First-principles data

crystal; symmetry; case; functional; remark; result
RuTi; Pm-3m; Ga on Ru's site, rich limits set by the pure elements or spontaneous vacancies, ignoring other compounds; RPBE on r²SCAN geometries; not checked against measurements; "solution energy (Ru-rich, Ga from bulk Ga) 1.00 eV; solution energy (Ti-rich, Ga from bulk Ga) -0.48 eV"
iridium oxide (IrO2); P4_2/mnm; P trapped at a vacancy of Ir, P next to 6 O, including the vacancy's formation, P taken from P2 gas, removed Ir referred to the pure element; r2SCAN; not checked against measurements; "solution energy (without zero-point energy) -2.88 eV; solution energy (with zero-point energy) -2.83 eV"
titanium nitride (TiN); Fm-3m; Ir on the Ti site, rich limits set by the pure elements or spontaneous vacancies, ignoring other compounds; RPBE on r²SCAN geometries; not checked against measurements; "solution energy (Ti-rich, Ir from bulk Ir) 5.35 eV; solution energy (N-rich, Ir from bulk Ir) 3.58 eV"
gold (Au); Fm-3m; N interstitial defect, most stable site, N next to 4 Au, N taken from NH3 with release of H2; PBEsol on rescaled r²SCAN geometries; the same calculation in r2SCAN missed its lab check on heats of solution; "solution energy (without zero-point energy) 4.86 eV; solution energy (with zero-point energy from r2SCAN) 4.44 eV"
amorphous Ta40W35Si25 with one added Si atom; -; relaxed from the largest voids, mean over sites; PBEsol on r²SCAN geometries; "not checked against measurements; a learned potential made the glass; the glass settled further at some sites"; solution energy (against bulk Si) -0.13 eV
Ti2AlN; P63/mmc; Na on Ti's site; PBEsol on r²SCAN geometries; not checked against measurements; solution energy (against bulk Na and bulk Ti) 3.60 eV
tantalum disilicide (TaSi2); P6_222; Pd on the Si site; RPBE on r²SCAN geometries; not checked against measurements; solution energy (against bulk Pd and bulk Si) 0.57 eV
GeS2 with an amorphous structure; -; one N2 molecule, at one cell's lowest site, centred 3.3 Å from the nearest atom of the undisturbed glass, closest contact N to Ge 2.98 Å; r²SCAN on r²SCAN+rVV10 geometries; "not checked against measurements; a learned potential made the glass"; solution energy (from the free gas, negative if bound) 0.04 eV
TiAl3; I4/mmm; Nb on Ti's site, rich limits set by the pure elements or spontaneous vacancies, ignoring other compounds; PBEsol on r²SCAN geometries; not checked against measurements; "solution energy (Ti-rich, Nb from bulk Nb) -0.09 eV; solution energy (Al-rich, Nb from bulk Nb) -1.71 eV"
dinickel silicide (Ni2Si); Pnma; Ca on the Ni site, the lowest of the inequivalent sites, rich limits set by the pure elements or spontaneous vacancies, ignoring other compounds; PBEsol on r²SCAN geometries; not checked against measurements; "solution energy (Ni-rich, Ca from bulk Ca) 2.75 eV; solution energy (Si-rich, Ca from bulk Ca) 1.82 eV"
MoP; P-6m2; W on Mo's site; PBEsol on r²SCAN geometries; not checked against measurements; solution energy (against bulk W and bulk Mo) 0.50 eV
Ta4N3; I4/mmm; Si on Ta's site, vacancy-ordered rock-salt structure, the lowest of the inequivalent sites; optB86b-vdW on r²SCAN geometries; not checked against measurements; solution energy (against bulk Si and bulk Ta) 2.40 eV